r2SCAN+SOC run on NbCr2C2 (space group R-3m) finished: calculated band gap = 0.00 eV
PBEsol run on AuLaO2 (space group P6_3/mmc) (remark: doubtful: the gap is so narrow that the bands may be crossed or inverted) finished: calculated band gap = 0.09 eV
MS-B86bl run on TaNbAs2 (space group Pc) finished: energy of mixing ΔE_mix (reference states: TaAs and NbAs, both in space group I41md) = -1.937 meV/atom
Stillinger-Weber (force field) run on Hg2Zn3Se4Te (space group R3m), -1% biaxial strain in the (0001) plane finished: lowest zone-center optical phonon frequency (negative if imaginary) = 31.15 cm⁻¹